Relaxed structures from a DFT study of Ca on Ga's site at the threading edge (a-type) dislocation in GaN (P63mc)

They can include metastable forms and reference structures, such as a clean host or a free molecule. Learned potentials proposed many of the starting structures, and made any amorphous part.

The defect in the dipole's cell (CaGa339N340, charge -1), relaxed in r2SCAN:
680
Lattice="27.1075 0 -0.0001 1.6682 27.6389 -0.0003 0 0 10.3674" pbc="T T T"
Ga 19.424 0.208 0.002
Ga 22.778 0.182 0
Ga 26.178 0.33 0.003
Ga 16.004 0.396 0.004
Ga 2.485 0.522 0.004
Ga 12.625 0.563 0.001
Ga 5.886 0.691 0.003
Ga 9.247 0.711 0.002
Ga 21.116 2.902 0
Ga 24.433 2.932 0
Ga 17.796 2.971 -0.001
Ga 0.694 3.07 0.002
Ga 14.428 3.139 -0.001
Ga 4.112 3.271 0.002
Ga 7.574 3.468 0.002
Ga 21.162 8.384 -0.001
Ga 24.297 8.396 0
Ga 18.04 8.458 -0.001
Ga 27.411 8.499 0.002
Ga 14.96 8.607 -0.001
Ga 3.343 8.705 0.003
Ga 25.783 11.223 0
Ga 1.685 11.425 -0.001
Ga 12.236 14.532 -0.001
Ga 6.123 14.611 0
Ga 9.192 14.643 0
Ga 4.577 17.329 0.002
Ga 13.797 17.264 0.001
Ga 7.656 17.409 0.002
Ga 10.742 17.385 0.002
Ga 18.465 19.748 0.001
Ga 2.953 20.039 0.002
Ga 15.418 19.995 0.007
Ga 6.069 20.148 0.003
Ga 12.332 20.121 0.004
Ga 9.206 20.175 0.003
Ga 24.836 22.411 0.017
Ga 17.283 22.649 0
Ga 28.175 22.671 0.002
Ga 4.344 22.83 0.001
Ga 14.064 22.818 0
Ga 7.596 22.908 0.002
Ga 10.833 22.903 0.001
Ga 22.767 25.048 0.011
Ga 26.228 25.215 0.005
Ga 19.22 25.337 0.012
Ga 2.54 25.424 0.002
Ga 15.873 25.441 0
Ga 5.906 25.578 0.002
Ga 9.227 25.638 0.002
Ga 12.536 25.588 0.001
Ga 20.232 22.779 0.102
N 21.162 8.386 1.949
N 24.298 8.397 1.949
N 18.038 8.466 1.949
N 27.414 8.506 1.948
N 14.953 8.625 1.947
N 3.348 8.721 1.943
N 11.944 8.84 1.935
N 6.18 9.131 1.9
N 9.13 9.216 1.888
N 19.657 11.214 1.939
N 22.718 11.159 1.938
N 25.776 11.232 1.939
N 1.675 11.44 1.94
N 16.636 11.384 1.943
N 13.642 11.584 1.939
N 4.606 11.761 1.929
N 7.644 11.929 1.922
N 10.706 11.852 1.924
N 21.205 13.948 1.925
N 24.238 13.948 1.927
N 18.223 14.151 1.938
N 27.228 14.157 1.934
N 15.231 14.345 1.939
N 3.08 14.448 1.937
N 6.113 14.626 1.936
N 12.249 14.553 1.937
N 9.196 14.658 1.935
N 22.732 16.638 1.893
N 25.7 16.846 1.918
N 19.814 16.934 1.935
N 16.814 17.107 1.931
N 1.541 17.16 1.937
N 4.573 17.343 1.941
N 13.806 17.284 1.942
N 7.656 17.419 1.943
N 10.747 17.398 1.943
N 24.164 19.474 1.884
N 18.49 19.848 1.932
N 27.029 19.862 1.931
N 2.965 20.048 1.942
N 15.439 20.009 1.948
N 12.341 20.127 1.949
N 6.074 20.151 1.947
N 9.211 20.177 1.949
N 20.467 22.542 1.889
N 19.419 0.176 1.969
N 22.769 0.15 1.97
N 26.172 0.292 1.967
N 16.01 0.357 1.966
N 2.482 0.487 1.967
N 12.626 0.535 1.966
N 5.885 0.669 1.971
N 9.245 0.692 1.972
N 17.796 2.947 1.964
N 21.114 2.88 1.963
N 24.429 2.906 1.964
N 0.693 3.038 1.966
N 14.428 3.109 1.964
N 4.111 3.237 1.97
N 11.026 3.303 1.969
N 7.572 3.457 1.983
N 19.508 5.639 1.958
N 22.76 5.614 1.958
N 16.241 5.741 1.96
N 26.031 5.671 1.961
N 2.248 5.819 1.966
N 12.924 5.917 1.963
N 5.662 6.09 1.978
N 9.51 6.192 1.973
N 24.771 22.374 1.969
N 17.296 22.652 1.952
N 28.158 22.652 1.957
N 4.341 22.815 1.956
N 14.061 22.809 1.954
N 7.596 22.897 1.956
N 10.831 22.894 1.956
N 22.738 25.005 1.98
N 26.219 25.171 1.969
N 19.248 25.262 1.97
N 2.539 25.39 1.963
N 15.872 25.419 1.961
N 5.905 25.555 1.963
N 9.226 25.62 1.964
N 12.535 25.57 1.963
N 21.536 19.841 2.133
Ga 22.707 18.421 2.532
Ga 19.445 2.03 2.593
Ga 22.772 2.005 2.593
Ga 26.139 2.131 2.595
Ga 16.074 2.191 2.594
Ga 2.438 2.322 2.598
Ga 12.688 2.375 2.596
Ga 5.872 2.522 2.601
Ga 9.275 2.55 2.599
Ga 21.128 4.725 2.593
Ga 24.405 4.749 2.593
Ga 17.852 4.792 2.592
Ga 0.617 4.872 2.595
Ga 14.538 4.944 2.592
Ga 4.005 5.068 2.602
Ga 11.151 5.142 2.597
Ga 7.549 5.317 2.638
Ga 19.576 7.483 2.594
Ga 22.734 7.457 2.594
Ga 25.891 7.51 2.595
Ga 1.91 7.644 2.598
Ga 16.441 7.582 2.594
Ga 13.352 7.738 2.594
Ga 4.946 7.857 2.601
Ga 10.361 7.944 2.594
Ga 21.174 10.225 2.592
Ga 24.267 10.234 2.593
Ga 18.099 10.308 2.593
Ga 27.339 10.344 2.595
Ga 15.072 10.472 2.592
Ga 3.245 10.561 2.593
Ga 12.08 10.677 2.589
Ga 6.165 10.931 2.594
Ga 9.161 10.996 2.59
Ga 19.665 13.048 2.587
Ga 22.721 12.989 2.586
Ga 25.783 13.062 2.589
Ga 16.671 13.234 2.588
Ga 1.679 13.28 2.59
Ga 13.678 13.428 2.589
Ga 4.64 13.578 2.593
Ga 7.662 13.727 2.593
Ga 10.699 13.66 2.592
Ga 21.201 15.769 2.571
Ga 24.259 15.765 2.573
Ga 18.262 16.01 2.572
Ga 27.25 15.988 2.585
Ga 15.263 16.19 2.587
Ga 3.102 16.278 2.591
Ga 6.131 16.445 2.594
Ga 12.251 16.378 2.592
Ga 9.197 16.475 2.594
Ga 25.678 18.662 2.581
Ga 19.993 18.826 2.569
Ga 16.926 18.943 2.584
Ga 1.49 18.997 2.59
Ga 13.861 19.116 2.591
Ga 4.542 19.171 2.593
Ga 7.648 19.246 2.593
Ga 10.764 19.225 2.593
Ga 23.294 21.033 2.635
Ga 18.904 21.645 2.562
Ga 26.566 21.644 2.576
Ga 15.64 21.833 2.584
Ga 2.742 21.865 2.585
Ga 5.989 21.978 2.589
Ga 9.213 22.008 2.591
Ga 12.425 21.957 2.589
Ga 20.931 24.242 2.589
Ga 24.533 24.2 2.591
Ga 17.514 24.476 2.578
Ga 27.989 24.469 2.588
Ga 4.258 24.643 2.59
Ga 14.168 24.641 2.588
Ga 7.578 24.731 2.592
Ga 10.868 24.73 2.591
Ga 22.756 26.887 2.592
Ga 26.167 27.013 2.592
Ga 19.339 27.08 2.595
Ga 2.482 27.22 2.594
Ga 15.947 27.251 2.591
Ga 5.883 27.394 2.594
Ga 12.574 27.413 2.593
Ga 9.236 27.465 2.594
Ga 7.68 8.433 2.723
N 19.579 7.478 4.541
N 22.734 7.455 4.541
N 25.888 7.508 4.54
N 1.898 7.637 4.537
N 16.45 7.572 4.538
N 13.376 7.72 4.532
N 4.921 7.835 4.53
N 10.402 7.913 4.521
N 7.692 8.141 4.519
N 21.173 10.208 4.534
N 24.274 10.219 4.534
N 18.092 10.286 4.534
N 27.351 10.326 4.534
N 15.063 10.444 4.533
N 3.26 10.541 4.533
N 12.073 10.655 4.528
N 6.186 10.883 4.513
N 9.151 10.956 4.505
N 19.65 13.015 4.524
N 22.727 12.962 4.523
N 25.805 13.036 4.525
N 16.643 13.193 4.529
N 1.702 13.257 4.53
N 13.658 13.402 4.531
N 4.662 13.55 4.526
N 10.684 13.636 4.524
N 7.666 13.704 4.521
N 21.194 15.717 4.502
N 24.285 15.725 4.502
N 18.203 15.933 4.51
N 27.267 15.971 4.523
N 15.237 16.162 4.531
N 3.12 16.256 4.531
N 6.139 16.428 4.531
N 12.234 16.359 4.532
N 9.193 16.46 4.532
N 22.752 18.352 4.481
N 19.825 18.644 4.509
N 25.669 18.657 4.507
N 16.89 18.921 4.527
N 1.493 18.977 4.533
N 13.847 19.103 4.537
N 4.545 19.16 4.538
N 7.648 19.239 4.539
N 10.759 19.217 4.539
N 23.421 21.239 4.536
N 18.892 21.636 4.531
N 26.61 21.669 4.54
N 15.647 21.835 4.546
N 2.755 21.874 4.545
N 5.993 21.986 4.547
N 9.215 22.013 4.547
N 12.429 21.961 4.547
N 19.443 2.049 4.558
N 22.775 2.031 4.558
N 16.078 2.211 4.556
N 26.144 2.167 4.556
N 2.442 2.359 4.56
N 12.689 2.402 4.56
N 5.876 2.547 4.57
N 9.274 2.571 4.569
N 21.128 4.737 4.551
N 17.854 4.803 4.551
N 24.405 4.767 4.551
N 0.615 4.897 4.553
N 14.546 4.959 4.552
N 4.005 5.097 4.563
N 11.157 5.164 4.561
N 7.561 5.327 4.595
N 20.95 24.27 4.557
N 24.552 24.281 4.563
N 17.518 24.497 4.551
N 27.996 24.51 4.555
N 4.262 24.67 4.554
N 10.87 24.746 4.553
N 14.17 24.659 4.553
N 7.581 24.75 4.554
N 22.757 26.913 4.567
N 19.347 27.098 4.56
N 26.176 27.062 4.559
N 2.488 27.261 4.557
N 15.948 27.278 4.556
N 5.888 27.424 4.56
N 12.573 27.436 4.559
N 9.238 27.487 4.56
Ga 24.084 19.533 5.132
Ga 24.811 22.406 5.131
Ga 19.423 0.197 5.186
Ga 22.776 0.177 5.183
Ga 26.177 0.329 5.185
Ga 16.015 0.376 5.186
Ga 2.484 0.522 5.186
Ga 12.628 0.56 5.185
Ga 5.886 0.69 5.186
Ga 9.248 0.71 5.186
Ga 21.114 2.898 5.183
Ga 24.432 2.931 5.184
Ga 17.797 2.967 5.183
Ga 0.693 3.07 5.185
Ga 14.432 3.132 5.182
Ga 4.112 3.271 5.186
Ga 11.028 3.334 5.182
Ga 7.574 3.467 5.186
Ga 19.51 5.649 5.181
Ga 22.759 5.626 5.182
Ga 16.247 5.75 5.178
Ga 26.027 5.685 5.181
Ga 2.241 5.835 5.179
Ga 12.933 5.925 5.173
Ga 5.664 6.113 5.175
Ga 9.503 6.229 5.168
Ga 21.162 8.384 5.183
Ga 24.297 8.395 5.184
Ga 18.04 8.458 5.182
Ga 27.411 8.499 5.186
Ga 14.961 8.607 5.182
Ga 3.343 8.705 5.186
Ga 11.958 8.818 5.18
Ga 6.22 9.076 5.17
Ga 9.112 9.163 5.161
Ga 19.652 11.2 5.182
Ga 22.72 11.151 5.182
Ga 25.784 11.222 5.184
Ga 1.685 11.426 5.183
Ga 16.627 11.36 5.181
Ga 13.638 11.562 5.18
Ga 4.629 11.735 5.18
Ga 10.693 11.826 5.178
Ga 7.65 11.905 5.179
Ga 21.2 13.927 5.178
Ga 24.247 13.935 5.18
Ga 18.202 14.11 5.177
Ga 27.239 14.147 5.179
Ga 15.22 14.32 5.18
Ga 3.097 14.428 5.182
Ga 12.236 14.532 5.183
Ga 6.123 14.611 5.184
Ga 9.192 14.643 5.183
Ga 22.741 16.604 5.176
Ga 19.765 16.813 5.166
Ga 25.689 16.849 5.172
Ga 1.545 17.141 5.181
Ga 16.807 17.076 5.181
Ga 4.577 17.329 5.185
Ga 13.798 17.265 5.184
Ga 7.656 17.41 5.186
Ga 10.743 17.385 5.186
Ga 18.485 19.801 5.187
Ga 26.995 19.848 5.177
Ga 2.949 20.039 5.185
Ga 15.441 19.99 5.183
Ga 6.069 20.148 5.186
Ga 12.341 20.119 5.186
Ga 9.209 20.174 5.186
Ga 17.315 22.657 5.184
Ga 28.164 22.668 5.168
Ga 4.341 22.828 5.181
Ga 14.074 22.814 5.183
Ga 7.596 22.907 5.184
Ga 10.836 22.901 5.184
Ga 22.768 25.029 5.192
Ga 26.226 25.214 5.184
Ga 19.254 25.264 5.19
Ga 2.538 25.422 5.184
Ga 15.88 25.436 5.183
Ga 5.906 25.577 5.185
Ga 9.228 25.637 5.185
Ga 12.539 25.586 5.184
Ga 21.384 19.32 5.315
Ga 20.436 22.555 5.296
N 24.137 19.494 7.048
N 26.178 0.299 7.15
N 16.012 0.354 7.148
N 2.485 0.491 7.15
N 12.627 0.534 7.15
N 17.797 2.945 7.148
N 21.114 2.88 7.146
N 24.43 2.907 7.148
N 0.695 3.04 7.149
N 14.428 3.108 7.147
N 19.508 5.638 7.142
N 22.76 5.614 7.142
N 16.241 5.739 7.144
N 26.032 5.671 7.144
N 2.248 5.821 7.149
N 12.924 5.916 7.147
N 21.162 8.384 7.132
N 24.298 8.396 7.132
N 18.037 8.463 7.132
N 27.414 8.506 7.132
N 14.951 8.62 7.13
N 3.348 8.722 7.127
N 11.943 8.839 7.119
N 6.18 9.132 7.084
N 9.13 9.216 7.072
N 19.656 11.207 7.123
N 22.719 11.156 7.122
N 25.776 11.232 7.123
N 1.674 11.442 7.124
N 16.63 11.373 7.125
N 13.64 11.582 7.123
N 4.605 11.762 7.112
N 7.644 11.928 7.106
N 10.705 11.852 7.107
N 21.204 13.936 7.108
N 24.238 13.948 7.109
N 18.207 14.122 7.116
N 27.226 14.16 7.117
N 15.226 14.34 7.123
N 3.079 14.448 7.12
N 6.112 14.626 7.119
N 12.246 14.552 7.12
N 9.194 14.658 7.119
N 22.729 16.629 7.083
N 19.766 16.831 7.089
N 25.689 16.851 7.102
N 16.804 17.098 7.123
N 1.537 17.16 7.121
N 4.571 17.342 7.125
N 13.799 17.283 7.125
N 7.654 17.419 7.126
N 10.744 17.397 7.127
N 21.359 19.568 7.143
N 18.441 19.84 7.108
N 27.025 19.866 7.116
N 2.964 20.049 7.126
N 15.417 20.009 7.124
N 12.332 20.128 7.13
N 6.073 20.151 7.131
N 9.208 20.178 7.132
N 24.921 22.448 7.106
N 20.5 22.499 7.133
N 17.295 22.651 7.136
N 28.205 22.669 7.128
N 4.354 22.819 7.137
N 14.059 22.81 7.137
N 7.599 22.898 7.139
N 10.831 22.895 7.139
N 19.25 25.251 7.147
N 2.547 25.398 7.145
N 15.874 25.417 7.145
N 5.908 25.558 7.146
N 9.227 25.621 7.147
N 12.535 25.57 7.146
N 19.421 0.173 7.154
N 22.772 0.152 7.153
N 5.886 0.67 7.155
N 9.245 0.692 7.155
N 4.112 3.238 7.154
N 11.026 3.302 7.153
N 7.573 3.458 7.167
N 5.662 6.091 7.161
N 9.51 6.191 7.157
N 22.754 24.999 7.166
N 26.238 25.192 7.152
Ga 18.894 21.631 7.731
Ga 20.926 24.236 7.749
Ga 19.446 2.028 7.776
Ga 22.772 2.006 7.776
Ga 26.142 2.135 7.779
Ga 16.075 2.189 7.776
Ga 2.44 2.325 7.782
Ga 12.688 2.374 7.779
Ga 5.872 2.523 7.785
Ga 9.275 2.55 7.783
Ga 21.128 4.724 7.776
Ga 17.852 4.79 7.776
Ga 24.405 4.75 7.777
Ga 0.618 4.874 7.779
Ga 14.538 4.943 7.775
Ga 4.005 5.069 7.785
Ga 11.151 5.141 7.78
Ga 7.549 5.317 7.822
Ga 19.576 7.482 7.777
Ga 22.734 7.456 7.777
Ga 25.892 7.51 7.779
Ga 1.91 7.645 7.782
Ga 16.44 7.58 7.777
Ga 13.351 7.736 7.778
Ga 4.945 7.858 7.785
Ga 10.36 7.943 7.778
Ga 21.174 10.222 7.776
Ga 24.268 10.233 7.777
Ga 18.098 10.304 7.777
Ga 27.339 10.344 7.779
Ga 15.068 10.466 7.776
Ga 3.244 10.562 7.777
Ga 12.078 10.676 7.773
Ga 6.165 10.931 7.778
Ga 9.16 10.996 7.773
Ga 19.662 13.041 7.772
Ga 22.722 12.984 7.771
Ga 25.782 13.062 7.774
Ga 16.659 13.218 7.774
Ga 1.677 13.281 7.774
Ga 13.673 13.425 7.773
Ga 4.639 13.578 7.777
Ga 7.66 13.726 7.777
Ga 10.696 13.659 7.776
Ga 21.197 15.755 7.767
Ga 24.254 15.761 7.775
Ga 18.228 15.961 7.781
Ga 27.244 15.991 7.769
Ga 15.251 16.185 7.772
Ga 3.1 16.278 7.776
Ga 6.129 16.444 7.778
Ga 12.245 16.377 7.777
Ga 9.195 16.475 7.778
Ga 22.714 18.419 7.774
Ga 19.829 18.667 7.777
Ga 25.67 18.661 7.759
Ga 16.888 18.942 7.773
Ga 1.49 18.995 7.775
Ga 13.847 19.116 7.775
Ga 4.542 19.17 7.776
Ga 7.646 19.245 7.777
Ga 10.759 19.225 7.776
Ga 23.74 21.144 7.841
Ga 26.67 21.668 7.769
Ga 15.636 21.831 7.76
Ga 2.768 21.868 7.77
Ga 5.996 21.979 7.773
Ga 9.214 22.008 7.774
Ga 12.424 21.957 7.772
Ga 24.568 24.242 7.78
Ga 17.516 24.473 7.76
Ga 28.004 24.482 7.773
Ga 4.264 24.646 7.774
Ga 14.168 24.641 7.77
Ga 7.58 24.732 7.775
Ga 10.869 24.73 7.774
Ga 22.758 26.885 7.774
Ga 26.176 27.028 7.776
Ga 19.34 27.074 7.766
Ga 2.487 27.226 7.778
Ga 15.948 27.25 7.774
Ga 5.885 27.396 7.778
Ga 12.574 27.413 7.776
Ga 9.237 27.466 7.778
Ga 7.68 8.433 7.906
N 22.738 18.377 9.649
N 22.776 2.034 9.741
N 19.444 2.056 9.741
N 16.073 2.224 9.738
N 26.145 2.168 9.741
N 2.442 2.359 9.744
N 12.687 2.404 9.743
N 21.129 4.739 9.734
N 17.854 4.806 9.734
N 24.406 4.768 9.735
N 0.615 4.897 9.737
N 14.544 4.963 9.735
N 4.005 5.098 9.747
N 11.156 5.165 9.744
N 19.579 7.478 9.724
N 22.734 7.455 9.725
N 25.888 7.509 9.724
N 1.898 7.637 9.721
N 16.449 7.573 9.722
N 13.375 7.721 9.716
N 4.921 7.835 9.713
N 10.402 7.913 9.705
N 7.692 8.141 9.703
N 21.173 10.207 9.717
N 24.273 10.219 9.718
N 18.092 10.285 9.718
N 27.351 10.326 9.718
N 15.063 10.443 9.718
N 3.26 10.54 9.716
N 12.073 10.655 9.712
N 6.186 10.883 9.697
N 9.151 10.956 9.689
N 19.651 13.013 9.709
N 22.724 12.962 9.708
N 25.802 13.037 9.71
N 16.644 13.19 9.716
N 1.703 13.256 9.713
N 13.658 13.401 9.715
N 4.662 13.55 9.71
N 10.684 13.635 9.708
N 7.666 13.704 9.705
N 21.186 15.721 9.692
N 24.274 15.726 9.698
N 18.212 15.925 9.717
N 27.27 15.966 9.705
N 15.233 16.159 9.715
N 3.121 16.255 9.714
N 6.139 16.428 9.715
N 12.232 16.358 9.717
N 9.192 16.46 9.716
N 19.76 18.611 9.662
N 25.694 18.647 9.68
N 16.846 18.923 9.716
N 1.501 18.977 9.715
N 13.831 19.104 9.722
N 4.548 19.16 9.721
N 7.646 19.239 9.723
N 10.753 19.217 9.723
N 23.533 21.219 9.687
N 18.877 21.629 9.708
N 26.632 21.676 9.733
N 15.629 21.835 9.725
N 2.762 21.876 9.731
N 5.995 21.986 9.731
N 9.213 22.014 9.731
N 12.423 21.962 9.73
N 20.924 24.368 9.714
N 17.515 24.499 9.738
N 28 24.511 9.739
N 4.264 24.671 9.737
N 10.868 24.747 9.737
N 14.166 24.661 9.736
N 7.581 24.751 9.737
N 22.76 26.924 9.749
N 19.335 27.138 9.733
N 26.178 27.064 9.744
N 2.489 27.262 9.741
N 15.946 27.282 9.74
N 5.889 27.425 9.743
N 12.572 27.437 9.743
N 9.238 27.488 9.744
N 5.876 2.548 9.753
N 9.274 2.572 9.753
N 7.561 5.328 9.778
N 24.553 24.278 9.752
Ca 21.395 20.137 10.161
Ga 9.112 9.163 10.345
Ga 22.717 16.664 10.335
Ga 24.094 19.453 10.348
Ga 11.026 3.336 10.366
Ga 19.51 5.65 10.365
Ga 22.76 5.627 10.366
Ga 26.028 5.686 10.365
Ga 2.241 5.836 10.363
Ga 16.246 5.751 10.362
Ga 12.931 5.928 10.356
Ga 5.664 6.113 10.359
Ga 9.502 6.229 10.352
Ga 11.958 8.819 10.364
Ga 6.219 9.076 10.354
Ga 19.653 11.201 10.366
Ga 22.719 11.152 10.366
Ga 16.627 11.359 10.366
Ga 13.638 11.562 10.364
Ga 4.629 11.735 10.364
Ga 10.693 11.826 10.362
Ga 7.65 11.905 10.362
Ga 21.2 13.938 10.36
Ga 24.242 13.94 10.363
Ga 18.206 14.112 10.364
Ga 27.238 14.145 10.363
Ga 15.221 14.319 10.363
Ga 3.097 14.427 10.366
Ga 25.689 16.84 10.354
Ga 19.789 16.874 10.357
Ga 1.544 17.141 10.364
Ga 16.811 17.071 10.355
Ga 27.002 19.847 10.364
